Simulation summary

An H atom (of a hydroxyl; nearest O at 0.977 and 1.99 Å; its O has In at 2.13 Å (which has 5 O), In at 2.14 Å (6 O)) at interstitial H (charge +1; as a hydroxyl; nearest metals In at 2.6 Å, In at 2.8 Å, In at 2.8 Å, Ga at 3.3 Å and In at 3.6 Å) in amorphous In-Ga oxide (In:Ga = 2:1) was studied in r2SCAN meta-GGA (remark: such values missed their lab check, which had only other elements; a learned potential made the glass), where its C_Q (e²qQ/h) of ²H equals 0.259 MHz and its quadrupolar asymmetry parameter η<sub>Q</sub> equals 0.07.

An H atom (neighbours In at 1.92 Å (which has 5 O), In at 2.14 Å (6 O); nearest O at 2.52 and 2.58 Å) at an O vacancy holding one H (charge +1; as H on metal; the missing O was bonded to 3 In and 1 Ga; nearest metals In at 2.1 Å, Ga at 2.2 Å, In at 2.2 Å, In at 2.5 Å and In at 3.4 Å) in amorphous In-Ga oxide (In:Ga = 3:1) was studied in LAK on r2SCAN geometries (remark: such values missed their lab check, which had only other elements; a learned potential made the glass), where its C_Q (e²qQ/h) of ²H equals 0.031 MHz and its quadrupolar asymmetry parameter η<sub>Q</sub> equals 0.60.

An H atom (neighbours Zn at 1.68 Å (which has 3 O), Zn at 1.76 Å (3 O), In at 1.97 Å (3 O); nearest O at 2.74 and 2.74 Å) at an O vacancy with two H 4.3 Å away (charge 0; as two H on metals; the missing O was bonded to 4 In; the metals nearest to the vacant site are In at 2.2 Å, In at 2.7 Å, In at 2.7 Å, In at 2.9 Å and Zn at 3.0 Å) in amorphous ternary oxide containing indium and zinc in a mole ratio of 1 to 2 was studied in r2SCAN meta-GGA (remark: such values missed their lab check, which had only other elements; a learned potential made the glass; includes a lasting rearrangement of the glass), where its C_Q (e²qQ/h) of ²H equals -0.053 MHz and its quadrupolar asymmetry parameter η<sub>Q</sub> equals 0.14.

An H atom (of a hydroxyl; nearest O at 0.985 and 1.84 Å; its O has Zn at 1.99 Å (which has 4 O), Zn at 2.01 Å (4 O), Zn at 2.03 Å (5 O)) at interstitial H (charge +1; as a hydroxyl; nearest metals Zn at 2.4 Å, Zn at 2.4 Å, Zn at 2.4 Å, Ga at 2.6 Å and Zn at 2.8 Å) in amorphous ternary oxide containing gallium and zinc in a mole ratio of 1 to 2 was studied in r2SCAN meta-GGA (remark: such values missed their lab check, which had only other elements; a learned potential made the glass; includes a lasting rearrangement of the glass), where its C_Q (e²qQ/h) of ²H equals 0.230 MHz and its quadrupolar asymmetry parameter η<sub>Q</sub> equals 0.03.

An H atom (of a hydroxyl; nearest O at 0.967 and 2.57 Å; its O has Ga at 1.93 Å (which has 5 O), In at 2.30 Å (6 O)) at interstitial H (charge +1; as a hydroxyl; nearest metals Ga at 2.4 Å, In at 2.8 Å, Ga at 2.8 Å, Ga at 3.0 Å and In at 3.1 Å) in amorphous In-Ga-Zn oxide (In:Ga:Zn = 1:4:1) was studied in HSE06 on r2SCAN geometries (remark: such values missed their lab check, which had only other elements; a learned potential made the glass), where its C_Q (e²qQ/h) of ²H equals 0.301 MHz and its quadrupolar asymmetry parameter η<sub>Q</sub> equals 0.07.